First-principles data

| crystal | symmetry | theory | result |
|---|---|---|---|
| monoclinic SnGeTe2 | Cm | r2SCAN+rVV10 | calculated density 6.27 g/cm^3; cohesive energy per atom 3.29 eV/atom |
| tetragonal Ag2LaAlS4 | I-42m | r2SCAN meta-GGA | calculated density 4.90 g/cm^3; E_compound − E_competing phases 62 meV atom⁻¹; cohesive energy per atom 4.35 eV/atom |